DFT results

crystal  space group  system  functional  remark  result
HfZrO4  Pc  Sc on Hf's site next to interstitial H, net spin 1 μB at charge -1 and 0 μB at charge -2  HSE06 hybrid DFT  one charge is never the lowest (negative U); such energies were too low in their lab check  vertical photoionization energy for electron emission from charge state -2 4.82 eV
interstitial carbon close to the interface of Al2O3 with the (0001) face of 4H-SiC  -  3.6 Å into the 4H-SiC from interface 2, the C face, (000-1), of 4H-SiC against Al2O3, bonded to 1 C + 3 Si at charge +2, bonded to 1 C + 3 Si at charge -2  HISS  one site in one model; not converged with the cell's size; the same calculation in HSE06 missed its lab check  defect level (+2/0) above E_V of 4H-SiC 1.34 eV; defect level (0/-1) above E_V of 4H-SiC 2.19 eV
aqueous cleavage of the Si-O bond of SiF3-OAl(OH)3⁻ (a cluster model of a silicate of Al) by water (helped by H3PO4)  -  extra explicit waters: 3, etchant: 1 M, mechanism: associative  ωB97M-V/SMD//B3LYP-D4  this method missed its lab check; includes the metal's uptake of water; the metal may hold too few waters; forms with a further bridge, which can be much lower, were left out  E_el(INT3, adduct) − E_el(separated reactants) -98.5 kJ/mol; electronic energy of the fourth transition state (hydrogen transfer) relative to the isolated reactants -96.5 kJ/mol; electronic energy of INT4 (adduct) relative to the separated reactants -102.1 kJ/mol; electronic energy of the post-reactive complex measured from the reactants at infinite separation -74.3 kJ/mol
bare zinc-blende ZnS(110)  -  etch step F2(g) → F (on 1 S) + F (on 1 Zn) (F2 breaking its F-F bond), surface area of 1.22 nm² per cell  rev-vdW-DF2//r²SCAN+rVV10  not checked against measurements  reaction energy referenced to the separated reactants -3.28 eV
2H-aluminum nitride  -  complex formed by a H interstitial and a substitutional Y impurity at the Al site, defect charge -1, Cs point symmetry  HSE06 at r²SCAN's lattice  -  interatomic distance d_H–Al from the defect H, averaged over 2 adjacent Al atoms 1.779 Å
the product complex of the gas-phase abstraction Al(C2H5)3 + O → Al(C2H4)(C2H5)2 + OH  -  triplet  PW6B95-D3(BJ)//ωB97X-D3(BJ)  not checked against measurements  ΔH(298 K) relative to separated reactants -296.8 kJ/mol
bare (-111) surface of monoclinic HfO2  -  N atom (bonded to 3 Si, and to Hf of the surface) of intact adsorbed trisilylamine, coverage 0.76 × 10¹⁴ cm⁻²  r²SCAN ΔSCF on r²SCAN+rVV10 geometries  not checked against measurements; at best metastable, as a reacted form is lower  XPS chemical shift of N 1s vs. N bonded to 3 Si in SiH3(NSi2H6)(g) -0.64 eV; initial-state part of BE(N 1s) − BE(1s of N bonded to 3 Si in SiH3(NSi2H6) gas) 0.95 eV; final-state term of ΔBE(N 1s) vs. gas-phase SiH3(NSi2H6) (reference N bonded to 3 Si) -1.59 eV
α-gallium nitride  -  complex formed by a N-site vacancy and a substitutional Fe impurity at the Ga site, net spin moment: 5 μB for charge +3, 4 μB for charge +2, metastable defect configuration for charge +2  HISS  from an extrapolated curve; such barriers missed their lab check, and real ones can be far lower  height of the crossing point above the initial-state minimum in the configuration coordinate diagram, electron capture at q = +3 1.81 eV